{"compound": "BiBO3", "space_group": "P21/c", "method": "Boltzmann equation in r2SCAN", "relative coherence contribution to the lattice thermal conductivity at 300 K (BTE, r2SCAN) [%]": 17.93, "r2SCAN Boltzmann-transport lattice thermal conductivity anisotropy (highest/lowest direction) at 300 K": 1.48, "lattice thermal conductivity along the least conductive direction at 300 K (BTE, r2SCAN) [W/m·K]": 1.65, "average phonon broadening relative to mode frequency at 300 K from the BTE with the r2SCAN functional [%]": 3.39, "κl,avg at T = 300 K (r²SCAN) [W/m·K]": 2.06}
{"compound": "GaScO3", "space_group": "P63cm, hexagonal", "method": "Boltzmann equation in r2SCAN", "relative coherence contribution to the lattice thermal conductivity at 300 K (BTE, r2SCAN) [%]": 6.24, "r2SCAN Boltzmann-transport lattice thermal conductivity anisotropy (highest/lowest direction) at 300 K": 1.04, "lattice thermal conductivity along the least conductive direction at 300 K (BTE, r2SCAN) [W/m·K]": 12.85, "average phonon broadening relative to mode frequency at 300 K from the BTE with the r2SCAN functional [%]": 1.74, "κl,avg at T = 300 K (r²SCAN) [W/m·K]": 13.03}
{"compound": "AlInZnTe4", "space_group": "I-4, tetragonal", "method": "Boltzmann equation in r2SCAN", "relative coherence contribution to the lattice thermal conductivity at 300 K (BTE, r2SCAN) [%]": 0.94, "r2SCAN anisotropy ratio (max/min) of the lattice thermal conductivity κL at 300 K": 1.18, "lattice thermal conductivity along the least conductive direction at 300 K (r2SCAN) [W/m·K]": 4.54, "mode-averaged phonon linewidth normalized by frequency at 300 K with the r2SCAN meta-GGA [%]": 0.9, "BTE-calculated mean phonon thermal conductivity κph at 300 K using the r²SCAN functional [W/m·K]": 4.82}
{"compound": "Ga2CaTe4", "space_group": "Cccm, orthorhombic", "method": "Boltzmann equation in r2SCAN", "relative coherence contribution to the lattice thermal conductivity at 300 K (BTE, r2SCAN) [%]": 9.09, "r2SCAN Boltzmann-transport lattice thermal conductivity anisotropy (highest/lowest direction) at 300 K": 2.31, "lattice thermal conductivity along the least conductive direction at 300 K (BTE, r2SCAN) [W/m·K]": 0.81, "mode-averaged phonon linewidth normalized by frequency at 300 K with the r2SCAN meta-GGA [%]": 3.1, "κl,avg at T = 300 K (r²SCAN) [W/m·K]": 1.18}
{"compound": "CaZnSe2", "space_group": "Pmn21", "method": "Boltzmann equation in r2SCAN+rVV10", "relative coherence contribution to the lattice thermal conductivity at 300 K (BTE, r2SCAN) [%]": 6.00, "r2SCAN Boltzmann-transport lattice thermal conductivity anisotropy (highest/lowest direction) at 300 K": 1.57, "lattice thermal conductivity along the least conductive direction at 300 K (BTE, r2SCAN) [W/m·K]": 2.45, "average phonon broadening relative to mode frequency at 300 K from the BTE with the r2SCAN functional [%]": 2.30, "direction-averaged lattice thermal conductivity κL at 300 K from dispersion-corrected r2SCAN [W/m·K]": 2.9}
{"compound": "orthorhombic yttrium chromite", "method": "Boltzmann equation in r2SCAN", "relative coherence contribution to the lattice thermal conductivity at 300 K (BTE, r2SCAN) [%]": 3.91, "mode-averaged phonon linewidth normalized by frequency at 300 K with the r2SCAN meta-GGA [%]": 1.4}
{"compound": "Rb3AlO3", "space_group": "C2/m", "method": "Boltzmann equation in r2SCAN", "relative coherence contribution to the lattice thermal conductivity at 300 K (BTE, r2SCAN) [%]": 25.00, "r2SCAN Boltzmann-transport lattice thermal conductivity anisotropy (highest/lowest direction) at 300 K": 1.69, "lattice thermal conductivity along the least conductive direction at 300 K (r2SCAN) [W/m·K]": 0.80, "average phonon broadening relative to mode frequency at 300 K from the BTE with the r2SCAN functional [%]": 6.00, "BTE-calculated mean phonon thermal conductivity κph at 300 K using the r²SCAN functional [W/m·K]": 1.04}
{"compound": "Cu2Ga2Te3Se", "space_group": "C2", "method": "Boltzmann equation in r2SCAN+rVV10", "relative coherence contribution to the lattice thermal conductivity at 300 K (BTE, r2SCAN) [%]": 0.82, "r2SCAN Boltzmann-transport lattice thermal conductivity anisotropy (highest/lowest direction) at 300 K": 1.06, "lattice thermal conductivity along the least conductive direction at 300 K (BTE, r2SCAN) [W/m·K]": 9.74, "mean phonon Γ/ω (r2SCAN+vdW, 300 K) [%]": 1.2, "BTE-calculated mean phonon thermal conductivity κph at 300 K using the r²SCAN functional [W/m·K]": 9.95}
{"compound": "ordered InAs0.25P0.75", "space_group": "Amm2, orthorhombic", "method": "Boltzmann equation in r2SCAN+rVV10", "relative coherence contribution to the lattice thermal conductivity at 300 K (BTE, r2SCAN) [%]": 0.22, "r2SCAN Boltzmann-transport lattice thermal conductivity anisotropy (highest/lowest direction) at 300 K": 1.12, "lattice thermal conductivity along the least conductive direction at 300 K (BTE, r2SCAN) [W/m·K]": 32.59, "average phonon broadening relative to mode frequency at 300 K from the BTE with the r2SCAN functional [%]": 0.59, "BTE-calculated mean phonon thermal conductivity κph at 300 K using the r²SCAN functional [W/m·K]": 33.90}
{"compound": "MgHgSe2", "space_group": "Pmn21", "method": "Boltzmann equation in r2SCAN", "relative coherence contribution to the lattice thermal conductivity at 300 K (BTE, r2SCAN) [%]": 11.06, "r2SCAN Boltzmann-transport lattice thermal conductivity anisotropy (highest/lowest direction) at 300 K": 2.19, "lattice thermal conductivity along the least conductive direction at 300 K (BTE, r2SCAN) [W/m·K]": 0.53, "average phonon broadening relative to mode frequency at 300 K from the BTE with the r2SCAN functional [%]": 5.26, "BTE-calculated mean phonon thermal conductivity κph at 300 K using the r²SCAN functional [W/m·K]": 0.88, "r2SCAN orientationally averaged lattice thermal conductivity κ_lat for 20 nm grains at 300 K [W/m·K]": 0.527}
{"compound": "MgSiAsP", "space_group": "I212121, orthorhombic", "method": "Boltzmann equation in r2SCAN", "relative coherence contribution to the lattice thermal conductivity at 300 K (BTE, r2SCAN) [%]": 0.62, "r2SCAN Boltzmann-transport lattice thermal conductivity anisotropy (highest/lowest direction) at 300 K": 1.16, "lattice thermal conductivity along the least conductive direction at 300 K (BTE, r2SCAN) [W/m·K]": 16.45, "average phonon broadening relative to mode frequency at 300 K from the BTE with the r2SCAN functional [%]": 0.59, "κl,avg at T = 300 K (r²SCAN) [W/m·K]": 17.7}
{"compound": "chalcopyrite SnBeAs2", "space_group": "I-42d, tetragonal", "method": "Boltzmann equation in r2SCAN+rVV10", "relative coherence contribution to the lattice thermal conductivity at 300 K (BTE, r2SCAN) [%]": 0.46, "r2SCAN Boltzmann-transport lattice thermal conductivity anisotropy (highest/lowest direction) at 300 K": 1.14, "lattice thermal conductivity along the least conductive direction at 300 K (BTE, r2SCAN) [W/m·K]": 23.02, "average phonon broadening relative to mode frequency at 300 K from the BTE with the r2SCAN functional [%]": 0.28, "direction-averaged lattice thermal conductivity κL at 300 K from dispersion-corrected r2SCAN [W/m·K]": 25.2}
{"compound": "LaKTe2", "space_group": "R-3m, rhombohedral", "method": "Boltzmann equation in r2SCAN+rVV10", "relative coherence contribution to the lattice thermal conductivity at 300 K (BTE, r2SCAN) [%]": 2.18, "r2SCAN Boltzmann-transport lattice thermal conductivity anisotropy (highest/lowest direction) at 300 K": 2.05, "lattice thermal conductivity along the least conductive direction at 300 K (BTE, r2SCAN) [W/m·K]": 1.75, "average phonon broadening relative to mode frequency at 300 K from the BTE with the r2SCAN functional [%]": 1.37, "BTE-calculated mean phonon thermal conductivity κph at 300 K using the r²SCAN functional [W/m·K]": 2.97}
{"compound": "CaFe2O4-type La2BaO4", "method": "Boltzmann equation in r2SCAN", "relative coherence contribution to the lattice thermal conductivity at 300 K (BTE, r2SCAN) [%]": 24.34, "r2SCAN Boltzmann-transport lattice thermal conductivity anisotropy (highest/lowest direction) at 300 K": 2.04, "lattice thermal conductivity along the least conductive direction at 300 K (BTE, r2SCAN) [W/m·K]": 1.34, "average phonon broadening relative to mode frequency at 300 K from the BTE with the r2SCAN functional [%]": 5.31, "BTE-calculated mean phonon thermal conductivity κph at 300 K using the r²SCAN functional [W/m·K]": 1.86}
{"compound": "thorium germanate", "space_group": "I41/amd, tetragonal", "method": "Boltzmann equation in r2SCAN", "relative coherence contribution to the lattice thermal conductivity at 300 K (BTE, r2SCAN) [%]": 3.00, "r2SCAN Boltzmann-transport lattice thermal conductivity anisotropy (highest/lowest direction) at 300 K": 1.15, "lattice thermal conductivity along the least conductive direction at 300 K (BTE, r2SCAN) [W/m·K]": 10.69, "average phonon broadening relative to mode frequency at 300 K from the BTE with the r2SCAN functional [%]": 1.30, "BTE-calculated mean phonon thermal conductivity κph at 300 K using the r²SCAN functional [W/m·K]": 11.22}
{"compound": "fluorite-type radium fluoride", "method": "Boltzmann equation in r2SCAN", "relative coherence contribution to the lattice thermal conductivity at 300 K (BTE, r2SCAN) [%]": 1.06, "r2SCAN Boltzmann-transport lattice thermal conductivity anisotropy (highest/lowest direction) at 300 K": 1.00, "lattice thermal conductivity along the least conductive direction at 300 K (BTE, r2SCAN) [W/m·K]": 8.64, "average phonon broadening relative to mode frequency at 300 K from the BTE with the r2SCAN functional [%]": 2.44, "κl,avg at T = 300 K (r²SCAN) [W/m·K]": 8.6}